At the DFT (r2SCAN) level, intermetallic Zr6Al7 in R-3m, rhombohedral (remark: metallic, and in good metals electrons carry most of the heat) shows a bulk-to-shear modulus ratio of 1.28, a P-wave velocity V_P of 6.86 km s⁻¹, a shear-wave speed c_s of 4.24 km s⁻¹, an average sound velocity of 4.67 km s⁻¹, a Debye temp. of 524 K and a κ_ph,min of 1.2 W m⁻¹ K⁻¹.

According to DFT (r2SCAN), Pr4Si2O7Se3 in I41/amd (remark: 4f levels left out) has an E above hull of 0.0 meV atom⁻¹ and a crystal density of 5.92 g/cm3.

At the DFT (r2SCAN) level, intermetallic Y4PtBi in P21/m, monoclinic shows an average Bader charge of Y of 1.25 e, an average Bader charge of Pt of -3.04 e and an average Bader charge of Bi of -1.97 e.

At the DFT (r2SCAN) level, scandium nitride (Sc3N2) in R-3m, rhombohedral shows a formation energy of -1.7 eV per atom.